Relaxed structures from a DFT study of Al(CH3)2Cl adsorbed on Al/Sc-terminated Al3Sc(111) precovered with 3.0 (Cp) per nm²

They can include metastable forms and reference structures, such as a clean host or a free molecule. Learned potentials proposed many of the starting structures, and made any amorphous part.

A slab (Al85C32ClH36Sc28), relaxed in rev-vdW-DF2 with the first 56 atoms held:
182
Lattice="15.3199 0 0 -7.66 13.2674 0 0 0 27.5" pbc="T T F"
Sc 0 0 6
Al 7.66 0 6
Al 2.736 0.948 6
Al 10.396 0.948 6
Sc 5.471 1.895 6
Al 13.131 1.895 6
Al 0.547 2.843 6
Al 8.207 2.843 6
Al 3.283 3.791 6
Sc 10.943 3.791 6
Al -1.641 4.738 6
Al 6.019 4.738 6
Sc 1.094 5.686 6
Al 8.754 5.686 6
Al -3.83 6.634 6
Al 3.83 6.634 6
Al -1.094 7.581 6
Sc 6.566 7.581 6
Al 1.641 8.529 6
Al 9.301 8.529 6
Sc -3.283 9.477 6
Al 4.377 9.477 6
Al -0.547 10.424 6
Al 7.113 10.424 6
Al -5.471 11.372 6
Sc 2.189 11.372 6
Al -2.736 12.32 6
Al 4.924 12.32 6
Al 6.019 0.316 8.364
Al 13.678 0.316 8.364
Al 1.094 1.264 8.364
Sc 8.754 1.264 8.364
Al 3.83 2.211 8.364
Al 11.49 2.211 8.364
Sc -1.094 3.159 8.364
Al 6.566 3.159 8.364
Al 1.641 4.107 8.364
Al 9.301 4.107 8.364
Sc 4.377 5.054 8.364
Al 12.037 5.054 8.364
Al -0.547 6.002 8.364
Al 7.113 6.002 8.364
Al 2.189 6.95 8.364
Sc 9.848 6.95 8.364
Al -2.736 7.897 8.364
Al 4.924 7.897 8.364
Sc 0 8.845 8.364
Al 7.66 8.845 8.364
Al -4.924 9.793 8.364
Al 2.736 9.793 8.364
Al -2.189 10.74 8.364
Sc 5.471 10.74 8.364
Al 0.547 11.688 8.364
Al 8.207 11.688 8.364
Sc -4.377 12.636 8.364
Al 3.283 12.636 8.364
Al 7.072 1.615 10.745
Sc 2.213 2.504 10.726
Sc 7.692 4.454 10.713
Sc -2.177 6.291 10.692
Sc 3.255 8.213 10.721
Sc 8.725 10.125 10.697
Sc -1.068 12.014 10.687
Al 4.41 0.609 10.833
Sc 12.058 0.639 10.752
Al -0.561 1.633 10.844
Al 9.878 2.563 10.79
Al 4.944 3.486 10.809
Al 12.569 3.475 10.818
Al 0.026 4.427 10.824
Al 2.716 5.38 10.772
Al 10.426 5.399 10.829
Al 5.497 6.34 10.792
Al 0.519 7.263 10.832
Al 8.193 7.32 10.773
Al -4.359 8.248 10.773
Al -1.677 9.159 10.77
Al 5.996 9.172 10.815
Al 1.079 10.138 10.793
Al -3.814 11.032 10.808
Al 3.809 11.076 10.786
Al 6.547 12.012 10.758
Al -6.008 12.928 10.763
Al 1.658 12.965 10.813
Al 7.614 0.134 12.981
Al 2.746 0.812 13.045
Al 10.377 1.047 13.042
Al 8.168 2.797 13.044
Al 3.313 3.887 13.021
Al 8.767 5.859 13.011
Al 3.881 6.58 13.02
Al 1.527 8.621 13.043
Al 7.04 10.498 13.034
Al -1.628 4.653 13.077
Al 6.001 4.789 13.092
Al -3.792 6.825 13.085
Al -1.21 7.688 13.122
Al 9.453 8.573 13.113
Al 4.316 9.587 13.074
Al -0.729 10.34 13.081
Al -5.359 11.284 13.148
Al 0.546 2.833 13.161
Al -2.759 12.169 13.159
Al 4.959 12.287 13.178
Sc -7.622 13.254 13.215
Al 13.177 1.859 13.444
Sc 2.064 11.45 13.518
Sc 5.389 1.914 13.619
Sc 10.869 3.867 13.575
Sc 1.094 5.751 13.562
Sc 6.549 7.675 13.567
Sc -3.304 9.471 14.461
H 8.434 0.522 15.45
C 10.018 5.224 15.534
H 9.533 6.193 15.474
H -0.557 11.452 15.477
C 0.521 11.569 15.541
C 1.226 12.802 15.492
H 8.287 3.818 15.614
C 9.363 3.966 15.634
C 6.774 9.115 15.646
H 3.371 0.384 15.718
C 4.189 1.101 15.699
C 4.043 2.514 15.687
H 3.089 3.032 15.675
C 11.41 5.013 15.738
C 0.476 6.928 15.729
C 1.898 6.877 15.699
H 2.573 7.73 15.723
C 5.469 8.545 15.69
H 4.532 9.091 15.727
H 7.013 10.178 15.682
C 2.603 12.526 15.714
Cl -6.938 12.917 15.704
C 2.283 5.514 15.787
C -0.008 5.599 15.82
H -3.16 5.797 15.805
H -0.133 7.828 15.755
C 7.707 8.054 15.784
C 1.458 10.537 15.816
H 3.402 13.254 15.812
C 5.568 0.809 15.88
C 10.349 2.982 15.909
C 5.328 3.094 15.876
C 1.111 4.723 15.854
H 3.299 5.143 15.875
H -1.048 5.304 15.933
C 6.986 6.836 15.906
C 5.604 7.144 15.857
H 8.78 8.182 15.868
C 2.735 11.131 15.928
Al 14.044 0.745 16.048
C 6.265 2.039 15.997
H 1.068 3.649 16.006
C 11.607 3.629 15.977
H 5.545 4.154 15.988
H 4.789 6.446 16.012
H 1.218 9.495 15.998
H -1.661 13.092 16.023
H 10.163 1.932 16.11
H 7.41 5.857 16.108
H 7.319 2.145 16.236
H 12.55 3.159 16.23
H 3.651 10.638 16.228
C -4.135 8.506 16.613
C -4.524 9.871 16.588
H -5.542 10.257 16.563
C -3.346 10.659 16.641
H 5.401 11.629 16.634
H 10.531 7.642 16.652
C -2.721 8.451 16.68
C -2.231 9.779 16.7
H -3.314 11.743 16.679
H -2.121 7.549 16.767
H -1.19 10.064 16.817
H -0.825 3.285 16.878
C 5.522 12.598 17.137
C -0.848 2.262 17.264
H 4.568 12.87 17.611
H 0.138 2.056 17.715
H 6.252 12.447 17.953
H 13.736 2.237 18.086

A slab (Al85C32ClH36Sc28), relaxed in rev-vdW-DF2 with the first 56 atoms held:
182
Lattice="15.3199 0 0 -7.66 13.2674 0 0 0 27.5" pbc="T T F"
Sc 0 0 6
Al 7.66 0 6
Al 2.736 0.948 6
Al 10.396 0.948 6
Sc 5.471 1.895 6
Al 13.131 1.895 6
Al 0.547 2.843 6
Al 8.207 2.843 6
Al 3.283 3.791 6
Sc 10.943 3.791 6
Al -1.641 4.738 6
Al 6.019 4.738 6
Sc 1.094 5.686 6
Al 8.754 5.686 6
Al -3.83 6.634 6
Al 3.83 6.634 6
Al -1.094 7.581 6
Sc 6.566 7.581 6
Al 1.641 8.529 6
Al 9.301 8.529 6
Sc -3.283 9.477 6
Al 4.377 9.477 6
Al -0.547 10.424 6
Al 7.113 10.424 6
Al -5.471 11.372 6
Sc 2.189 11.372 6
Al -2.736 12.32 6
Al 4.924 12.32 6
Al 6.019 0.316 8.364
Al 13.678 0.316 8.364
Al 1.094 1.264 8.364
Sc 8.754 1.264 8.364
Al 3.83 2.211 8.364
Al 11.49 2.211 8.364
Sc -1.094 3.159 8.364
Al 6.566 3.159 8.364
Al 1.641 4.107 8.364
Al 9.301 4.107 8.364
Sc 4.377 5.054 8.364
Al 12.037 5.054 8.364
Al -0.547 6.002 8.364
Al 7.113 6.002 8.364
Al 2.189 6.95 8.364
Sc 9.848 6.95 8.364
Al -2.736 7.897 8.364
Al 4.924 7.897 8.364
Sc 0 8.845 8.364
Al 7.66 8.845 8.364
Al -4.924 9.793 8.364
Al 2.736 9.793 8.364
Al -2.189 10.74 8.364
Sc 5.471 10.74 8.364
Al 0.547 11.688 8.364
Al 8.207 11.688 8.364
Sc -4.377 12.636 8.364
Al 3.283 12.636 8.364
Sc 12.059 0.594 10.711
Al 7.125 1.588 10.738
Sc 2.208 2.541 10.706
Sc 7.672 4.428 10.713
Sc -2.209 6.304 10.698
Sc 3.225 8.222 10.695
Al 6.013 9.118 10.74
Sc 8.774 10.138 10.689
Sc -1.095 12.035 10.74
Al -0.529 1.552 10.782
Al 9.88 2.548 10.768
Al 4.934 3.508 10.766
Al 12.562 3.465 10.789
Al 0.015 4.423 10.8
Al 2.741 5.393 10.831
Al 5.485 6.359 10.792
Al 0.503 7.248 10.818
Al 8.198 7.312 10.847
Al -4.39 8.248 10.838
Al -1.679 9.178 10.811
Al 1.054 10.134 10.818
Al -3.792 11.015 10.774
Al 3.808 11.017 10.785
Al 6.604 11.98 10.808
Al 1.643 12.945 10.796
Al 4.36 0.591 10.852
Al 10.383 5.404 10.869
Al -6.004 12.953 10.857
Al 10.372 0.98 13.017
Al 8.276 2.784 13.014
Al -1.621 4.666 13.007
Al 1.5 8.549 13.032
Al 7.077 10.182 13.027
Al 4.962 12.174 12.997
Al 7.678 0.096 13.071
Al 13.19 1.915 13.066
Al 0.493 2.786 13.053
Al 3.377 3.835 13.089
Al 6.009 4.895 13.103
Al 8.68 5.828 13.143
Al 3.928 6.671 13.113
Al -3.858 6.792 13.132
Al -1.206 7.682 13.136
Al 4.488 9.383 13.101
Al -0.715 10.383 13.139
Al -5.25 11.307 13.088
Al 2.8 0.976 13.184
Sc 5.527 1.961 13.195
Al 9.3 8.548 13.278
Sc 1.084 5.667 13.514
Sc 2.2 11.362 13.471
Sc 7.663 13.163 13.507
Sc 10.946 3.813 13.551
Al -2.675 12.383 13.576
Sc 6.528 7.527 14.36
Sc -3.3 9.462 14.405
H 8.136 10.569 15.407
C 7.889 11.627 15.486
Cl 6.038 2.753 15.632
H 5.667 11.579 15.6
C 6.576 12.169 15.582
C 1.776 12.584 15.637
H 9.05 0.331 15.693
C 0.775 4.421 15.709
C 10.132 4.794 15.729
C 2.1 4.926 15.724
C 11.551 4.871 15.748
C -0.121 5.523 15.729
C 2.022 6.347 15.749
C 1.875 10.289 15.729
C 3.202 10.786 15.732
H -0.093 11.377 15.725
C 0.991 11.402 15.661
C 3.142 12.204 15.667
C -6.506 12.682 15.691
C 14.354 0.294 15.828
C 10.958 2.656 15.814
H 0.483 3.378 15.784
C 9.762 3.424 15.766
C 12.061 3.548 15.811
H 3.006 4.328 15.822
H -1.2 5.458 15.821
H 9.454 5.641 15.772
H -3.193 5.788 15.806
C 0.65 6.712 15.766
H 2.863 7.027 15.838
H 4.104 10.191 15.845
H -5.429 12.576 15.769
H 3.988 12.88 15.752
C 0.415 0.607 15.894
H 11.013 1.58 15.949
H 8.748 3.038 15.859
H 13.108 3.274 15.92
H 0.248 7.717 15.867
H 1.589 9.251 15.866
H 13.536 0.984 16.021
Al 5.244 0.622 16.089
H 0.847 1.564 16.162
H 2.905 1.772 16.333
H 4.84 5.638 16.324
C 5.566 6.442 16.404
H 10.681 7.376 16.401
H 7.479 5.312 16.455
C 6.97 6.272 16.469
H -1.947 7.482 16.523
C 5.289 7.828 16.514
C -4.039 8.277 16.468
C -2.623 8.331 16.524
C 7.563 7.553 16.613
H 4.303 8.282 16.561
C 6.522 8.517 16.639
C -4.532 9.602 16.568
H -5.576 9.899 16.603
H 8.622 7.764 16.729
C -2.24 9.688 16.654
C -3.422 10.474 16.685
H 6.643 9.587 16.79
H -1.222 10.05 16.77
H -3.477 11.547 16.845
C 3.574 1.2 16.993
H 7.579 0.209 17.269
C -1.133 13.219 17.443
H 2.986 0.423 17.503
H -1.184 12.145 17.671
H 3.933 1.895 17.774
H 6.212 0.483 18.359

A slab (Al85C32ClH36Sc28), relaxed in rev-vdW-DF2 with the first 56 atoms held:
182
Lattice="15.3199 0 0 -7.66 13.2674 0 0 0 27.5" pbc="T T F"
Sc 0 0 6
Al 7.66 0 6
Al 2.736 0.948 6
Al 10.396 0.948 6
Sc 5.471 1.895 6
Al 13.131 1.895 6
Al 0.547 2.843 6
Al 8.207 2.843 6
Al 3.283 3.791 6
Sc 10.943 3.791 6
Al -1.641 4.738 6
Al 6.019 4.738 6
Sc 1.094 5.686 6
Al 8.754 5.686 6
Al -3.83 6.634 6
Al 3.83 6.634 6
Al -1.094 7.581 6
Sc 6.566 7.581 6
Al 1.641 8.529 6
Al 9.301 8.529 6
Sc -3.283 9.477 6
Al 4.377 9.477 6
Al -0.547 10.424 6
Al 7.113 10.424 6
Al -5.471 11.372 6
Sc 2.189 11.372 6
Al -2.736 12.32 6
Al 4.924 12.32 6
Al 6.019 0.316 8.364
Al 13.678 0.316 8.364
Al 1.094 1.264 8.364
Sc 8.754 1.264 8.364
Al 3.83 2.211 8.364
Al 11.49 2.211 8.364
Sc -1.094 3.159 8.364
Al 6.566 3.159 8.364
Al 1.641 4.107 8.364
Al 9.301 4.107 8.364
Sc 4.377 5.054 8.364
Al 12.037 5.054 8.364
Al -0.547 6.002 8.364
Al 7.113 6.002 8.364
Al 2.189 6.95 8.364
Sc 9.848 6.95 8.364
Al -2.736 7.897 8.364
Al 4.924 7.897 8.364
Sc 0 8.845 8.364
Al 7.66 8.845 8.364
Al -4.924 9.793 8.364
Al 2.736 9.793 8.364
Al -2.189 10.74 8.364
Sc 5.471 10.74 8.364
Al 0.547 11.688 8.364
Al 8.207 11.688 8.364
Sc -4.377 12.636 8.364
Al 3.283 12.636 8.364
Sc 12.029 0.649 10.67
Sc 2.203 2.516 10.698
Sc 7.657 4.427 10.691
Sc -2.179 6.295 10.745
Sc 3.317 8.234 10.719
Al -1.641 9.159 10.742
Sc 8.776 10.108 10.748
Sc -1.106 12.008 10.726
Al 4.361 0.637 10.843
Al -0.537 1.566 10.797
Al 7.09 1.595 10.764
Al 9.867 2.556 10.79
Al 4.927 3.463 10.791
Al 12.579 3.452 10.814
Al 0.032 4.392 10.823
Al 2.7 5.375 10.753
Al 10.394 5.379 10.825
Al 5.489 6.348 10.772
Al 0.567 7.253 10.795
Al 8.203 7.286 10.801
Al -4.387 8.208 10.771
Al 6.051 9.208 10.842
Al 1.119 10.125 10.806
Al -3.864 11.097 10.827
Al 3.813 11.117 10.781
Al 6.587 12.046 10.805
Al -6.059 12.952 10.823
Al 1.65 12.956 10.796
Al 7.682 0.112 13.01
Al 10.363 0.987 13.041
Al 8.247 2.815 13.034
Al 3.288 3.856 13.002
Al -1.583 4.596 13.044
Al 5.975 4.8 13.02
Al 3.806 6.547 13.004
Al -1.037 7.633 13.046
Al 4.367 9.669 13.026
Al -0.55 10.352 13.031
Al 13.232 1.815 13.123
Al 8.726 5.778 13.087
Al 11.433 6.697 13.084
Al 1.616 8.552 13.066
Al 7.169 10.662 13.109
Al -2.804 12.317 13.136
Al 2.58 0.833 13.155
Al 0.522 2.677 13.162
Al 9.348 8.505 13.163
Sc -3.254 9.479 13.227
Al 4.998 12.369 13.16
Sc 5.452 1.938 13.51
Sc 6.465 7.656 13.498
Sc 10.947 3.836 13.584
Sc 1.068 5.688 13.619
Al -5.484 11.35 13.588
Sc 2.107 11.412 13.639
Sc 15.246 0.011 14.489
H 5.228 9.987 15.447
H 3.823 7.692 15.488
C 4.905 7.769 15.522
C 5.647 8.984 15.475
H -0.422 12.108 15.634
C 4.259 1.679 15.706
C 4.675 3.031 15.657
C 6.097 3.055 15.691
H 4.022 3.896 15.696
C 11.775 4.907 15.731
C 7.016 8.672 15.701
Cl -2.523 9.246 15.719
C 0.621 11.806 15.68
H 9.376 0.477 15.839
C 5.42 0.862 15.778
H 3.231 1.332 15.753
C 6.552 1.713 15.78
C 12.087 3.522 15.814
C 9.801 3.73 15.847
H 6.72 3.944 15.757
C -0.017 5.037 15.8
C 10.361 5.03 15.757
H -2.844 5.738 15.771
H 9.825 5.972 15.797
C 0.006 6.456 15.797
C 5.815 6.715 15.793
H 7.821 9.393 15.804
H 0.427 9.597 15.831
C 1.077 10.467 15.79
C 1.748 12.662 15.809
H 7.581 1.402 15.919
C 10.873 2.799 15.881
H 13.072 3.077 15.887
H 1.631 3.527 15.944
H -0.906 4.424 15.859
C 1.322 4.566 15.858
C 2.173 5.7 15.906
C 1.366 6.863 15.862
H -0.859 7.114 15.867
C 7.11 7.269 15.907
H -2.242 13.055 15.928
H 10.795 1.728 16.028
H 8.749 3.496 15.973
H 5.549 5.677 15.963
H 1.715 7.885 15.975
C 2.483 10.496 15.971
C 2.898 11.855 15.985
H 3.248 5.688 16.051
Al -4.52 10.332 16.11
H 8.005 6.725 16.187
H 3.12 9.642 16.176
H 3.906 12.215 16.164
H 12.784 0.834 16.334
C 13.806 0.491 16.466
H 9.759 7.956 16.542
C -0.367 1.314 16.593
H -0.345 2.4 16.59
H 5.925 11.531 16.592
C 6.563 12.409 16.592
C 0.756 0.474 16.798
C 7.964 12.399 16.801
H 1.769 0.806 17
H 8.566 11.518 16.997
C 9.915 8.874 17.124
H -4.189 12.825 17.065
C -4.027 11.788 17.368
H 8.974 9.129 17.634
H -2.967 11.684 17.653
H -4.667 8.637 17.911
H -4.621 11.617 18.282

A slab (Al85C32ClH36Sc28), relaxed in rev-vdW-DF2 with the first 56 atoms held:
182
Lattice="15.3199 0 0 -7.66 13.2674 0 0 0 27.5" pbc="T T F"
Sc 0 0 6
Al 7.66 0 6
Al 2.736 0.948 6
Al 10.396 0.948 6
Sc 5.471 1.895 6
Al 13.131 1.895 6
Al 0.547 2.843 6
Al 8.207 2.843 6
Al 3.283 3.791 6
Sc 10.943 3.791 6
Al -1.641 4.738 6
Al 6.019 4.738 6
Sc 1.094 5.686 6
Al 8.754 5.686 6
Al -3.83 6.634 6
Al 3.83 6.634 6
Al -1.094 7.581 6
Sc 6.566 7.581 6
Al 1.641 8.529 6
Al 9.301 8.529 6
Sc -3.283 9.477 6
Al 4.377 9.477 6
Al -0.547 10.424 6
Al 7.113 10.424 6
Al -5.471 11.372 6
Sc 2.189 11.372 6
Al -2.736 12.32 6
Al 4.924 12.32 6
Al 6.019 0.316 8.364
Al 13.678 0.316 8.364
Al 1.094 1.264 8.364
Sc 8.754 1.264 8.364
Al 3.83 2.211 8.364
Al 11.49 2.211 8.364
Sc -1.094 3.159 8.364
Al 6.566 3.159 8.364
Al 1.641 4.107 8.364
Al 9.301 4.107 8.364
Sc 4.377 5.054 8.364
Al 12.037 5.054 8.364
Al -0.547 6.002 8.364
Al 7.113 6.002 8.364
Al 2.189 6.95 8.364
Sc 9.848 6.95 8.364
Al -2.736 7.897 8.364
Al 4.924 7.897 8.364
Sc 0 8.845 8.364
Al 7.66 8.845 8.364
Al -4.924 9.793 8.364
Al 2.736 9.793 8.364
Al -2.189 10.74 8.364
Sc 5.471 10.74 8.364
Al 0.547 11.688 8.364
Al 8.207 11.688 8.364
Sc -4.377 12.636 8.364
Al 3.283 12.636 8.364
Sc 12.029 0.622 10.665
Sc 7.631 4.436 10.69
Sc -2.164 6.31 10.7
Sc 3.303 8.239 10.71
Sc 8.782 10.094 10.712
Sc -1.099 12.026 10.721
Al 4.334 0.636 10.814
Al -0.561 1.536 10.832
Al 7.123 1.605 10.755
Sc 2.188 2.536 10.763
Al 9.864 2.568 10.765
Al 12.545 3.435 10.789
Al 4.9 3.499 10.764
Al 10.414 5.349 10.827
Al 2.709 5.366 10.793
Al 5.457 6.337 10.813
Al 0.566 7.247 10.786
Al 8.201 7.254 10.813
Al -4.354 8.198 10.827
Al -1.67 9.184 10.752
Al 6.056 9.179 10.825
Al 1.115 10.123 10.79
Al -3.844 11.067 10.849
Al 3.827 11.096 10.795
Al 6.593 12.02 10.776
Al -6.065 12.977 10.802
Al 1.657 12.972 10.816
Al -0.022 4.377 10.875
Al 7.698 0.105 13.05
Al -1.083 7.68 12.98
Al 9.313 8.451 13.05
Al 4.432 9.617 13.031
Al -0.516 10.368 13.008
Al 10.409 1.13 13.062
Al 0.473 2.651 13.13
Al 8.311 2.88 13.08
Al -1.857 4.619 13.074
Al 5.946 4.764 13.06
Al 8.817 5.683 13.118
Al 3.754 6.578 13.073
Al 11.453 6.551 13.147
Al 1.604 8.538 13.065
Al 7.155 10.601 13.129
Al -5.569 11.574 13.138
Al -2.776 12.421 13.105
Al 5.076 12.378 13.072
Sc 5.513 1.934 13.206
Al 3.338 3.835 13.162
Al 13.085 1.904 13.252
Sc 0.956 5.674 13.49
Sc 6.513 7.617 13.521
Sc -3.305 9.517 13.511
Sc 2.177 11.43 13.511
Al 2.748 1.019 13.592
Sc 10.838 3.838 14.3
Sc 15.257 0.049 14.425
H -1.132 4.035 15.435
C -0.338 4.778 15.462
C -0.522 6.19 15.508
H -1.488 6.686 15.487
H 10.64 0.42 15.686
Cl 6.34 2.036 15.674
C 1.038 4.505 15.692
H 4.155 7.002 15.733
C 5.2 7.292 15.674
C 5.679 8.628 15.688
C -4.485 9.322 15.737
C -3.973 10.643 15.662
C -2.553 10.567 15.667
H -1.877 11.417 15.719
H -4.545 11.565 15.701
C 1.184 12.344 15.671
C 2.568 12.682 15.66
H 1.48 3.52 15.801
C 6.319 6.418 15.751
C 0.74 6.783 15.785
C 7.488 7.22 15.815
C -3.38 8.429 15.799
C 7.097 8.584 15.767
H 9.79 9.047 15.847
C -2.192 9.199 15.764
H 5.065 9.519 15.761
C 2.403 10.395 15.805
C 1.088 10.931 15.764
H 4.393 11.422 15.845
C 3.315 11.481 15.752
H 0.356 13.049 15.756
H 6.269 5.335 15.86
C 1.693 5.747 15.902
H 8.501 6.854 15.942
H -3.437 7.354 15.942
H -1.185 8.811 15.883
H 7.749 9.447 15.871
H 0.171 10.367 15.892
H 0.926 7.841 15.953
H 2.665 9.35 15.954
Al 4.102 1.672 16.104
H 8.307 4.395 16.202
H 2.729 5.859 16.195
H 12.719 0.212 16.335
C 9.364 4.165 16.306
C 13.795 0.131 16.439
H 9.331 1.944 16.388
C 9.911 2.862 16.402
H 3.973 4.263 16.425
C 10.426 5.094 16.43
H 10.331 6.175 16.448
H 6.467 11.186 16.515
C 6.875 12.192 16.526
C -0.615 1.212 16.561
H -0.87 2.268 16.575
C 11.314 2.985 16.584
C 11.633 4.368 16.6
C 0.684 0.673 16.729
H 12.017 2.173 16.739
C -7.079 12.525 16.701
H -2.705 4.799 16.777
H -6.268 11.817 16.849
H 1.586 1.248 16.915
C 3.773 3.383 17.052
H -2.707 12.706 17.214
C 4.171 0.183 17.414
H 2.798 3.511 17.543
H -4.424 12.91 17.611
H 4.537 3.374 17.85
H 4.448 0.694 18.354

A slab (Al85C32ClH36Sc28), relaxed in rev-vdW-DF2 with the first 56 atoms held:
182
Lattice="15.3199 0 0 -7.66 13.2674 0 0 0 27.5" pbc="T T F"
Sc 0 0 6
Al 7.66 0 6
Al 2.736 0.948 6
Al 10.396 0.948 6
Sc 5.471 1.895 6
Al 13.131 1.895 6
Al 0.547 2.843 6
Al 8.207 2.843 6
Al 3.283 3.791 6
Sc 10.943 3.791 6
Al -1.641 4.738 6
Al 6.019 4.738 6
Sc 1.094 5.686 6
Al 8.754 5.686 6
Al -3.83 6.634 6
Al 3.83 6.634 6
Al -1.094 7.581 6
Sc 6.566 7.581 6
Al 1.641 8.529 6
Al 9.301 8.529 6
Sc -3.283 9.477 6
Al 4.377 9.477 6
Al -0.547 10.424 6
Al 7.113 10.424 6
Al -5.471 11.372 6
Sc 2.189 11.372 6
Al -2.736 12.32 6
Al 4.924 12.32 6
Al 6.019 0.316 8.364
Al 13.678 0.316 8.364
Al 1.094 1.264 8.364
Sc 8.754 1.264 8.364
Al 3.83 2.211 8.364
Al 11.49 2.211 8.364
Sc -1.094 3.159 8.364
Al 6.566 3.159 8.364
Al 1.641 4.107 8.364
Al 9.301 4.107 8.364
Sc 4.377 5.054 8.364
Al 12.037 5.054 8.364
Al -0.547 6.002 8.364
Al 7.113 6.002 8.364
Al 2.189 6.95 8.364
Sc 9.848 6.95 8.364
Al -2.736 7.897 8.364
Al 4.924 7.897 8.364
Sc 0 8.845 8.364
Al 7.66 8.845 8.364
Al -4.924 9.793 8.364
Al 2.736 9.793 8.364
Al -2.189 10.74 8.364
Sc 5.471 10.74 8.364
Al 0.547 11.688 8.364
Al 8.207 11.688 8.364
Sc -4.377 12.636 8.364
Al 3.283 12.636 8.364
Sc 12.029 0.634 10.673
Sc 2.201 2.552 10.687
Sc 7.662 4.421 10.72
Sc -2.19 6.29 10.718
Al 5.45 6.3 10.748
Al 8.247 7.257 10.746
Sc 3.292 8.238 10.734
Sc 8.761 10.102 10.705
Sc -1.118 12.001 10.721
Al 4.361 0.67 10.822
Al -0.533 1.556 10.775
Al 7.108 1.576 10.817
Al 9.877 2.538 10.784
Al 12.593 3.447 10.824
Al 4.95 3.459 10.789
Al 0.037 4.414 10.797
Al 2.737 5.388 10.816
Al 10.397 5.36 10.808
Al 0.539 7.239 10.803
Al -4.365 8.24 10.789
Al -1.659 9.15 10.817
Al 6.027 9.225 10.758
Al 1.096 10.112 10.819
Al -3.861 11.067 10.844
Al 6.596 12.026 10.849
Al 1.655 12.92 10.789
Al -6.039 12.986 10.796
Al 3.845 11.08 10.854
Al 8.308 2.795 13.028
Al 3.384 3.807 13.019
Al -1.538 4.643 13.03
Al 11.422 6.696 13.036
Sc 6.581 7.603 13.042
Al 1.546 8.485 13.047
Al 7.737 0.002 13.061
Al 10.366 0.927 13.055
Al 13.252 1.792 13.091
Al 0.501 2.703 13.102
Al 5.995 4.836 13.138
Al 3.917 6.642 13.137
Al -1.087 7.592 13.132
Al 9.247 8.471 13.101
Al 4.513 9.496 13.132
Al -0.555 10.354 13.079
Al -5.622 11.538 13.088
Al -2.836 12.404 13.069
Al 5.05 12.354 13.148
Al 2.664 0.947 13.197
Al 8.732 5.745 13.162
Al 7.129 10.471 13.295
Sc 10.992 3.821 13.53
Sc 5.555 1.925 13.632
Sc 1.144 5.637 13.631
Sc -3.347 9.535 13.56
Sc 2.205 11.305 13.603
Sc 15.299 0.021 14.385
H -1.851 3.935 15.646
C 12.385 3.928 15.622
C -4.752 9.932 15.625
H -5.818 10.152 15.613
H 7.922 1.101 15.731
C 6.929 1.54 15.745
C 11.561 2.775 15.739
C 6.634 2.929 15.715
H 2.731 3.664 15.707
H 7.353 3.746 15.697
C 2.074 4.528 15.719
C 11.55 5.075 15.667
H -3.419 6.102 15.721
H 3.096 8.947 15.704
C 2.694 9.959 15.702
C -3.697 10.888 15.665
H -3.829 11.967 15.667
H 11.915 1.75 15.818
C 0.668 4.462 15.825
C 10.207 4.632 15.822
C 2.467 5.895 15.793
C -4.175 8.645 15.792
C -2.476 10.187 15.842
C 1.325 10.33 15.789
C 3.475 11.143 15.786
H 4.56 11.166 15.823
C 5.711 0.834 15.91
C 5.232 3.079 15.877
C 10.219 3.215 15.871
H 0.092 3.545 15.881
H 3.49 6.26 15.86
C 1.3 6.679 15.938
H 10.577 7.725 15.902
C -2.773 8.8 15.918
H 0.479 9.65 15.862
C 1.261 11.739 15.911
C 2.59 12.245 15.91
C 4.659 1.787 15.991
H 4.725 4.033 15.984
H 9.339 5.271 15.972
C 0.174 5.795 15.985
H -0.873 6.093 16.009
H -1.499 10.636 16.002
H -2.043 13.028 16.049
H 10.534 0.016 16.061
H 9.362 2.579 16.063
H 1.259 7.747 16.11
H 0.355 12.313 16.08
H 3.613 1.555 16.175
H -2.052 8.023 16.155
C 6.393 13.098 16.542
C 0.748 0.925 16.584
C 14.663 1.108 16.55
H 1.49 1.717 16.642
H 14.131 2.054 16.597
H 7.275 11.04 16.599
C 7.419 12.119 16.569
C -6.654 12.798 16.595
H 5.324 12.912 16.573
H -5.677 12.332 16.666
H -2.188 4.882 18.225
Al 0.181 5.941 18.482
Cl -0.46 8.018 18.526
H -0.971 3.625 18.572
H 2.433 4.679 18.688
C -1.272 4.661 18.795
H 2.706 6.436 18.81
C 2.018 5.621 19.079
H -1.548 4.69 19.863
H 2.023 5.54 20.179
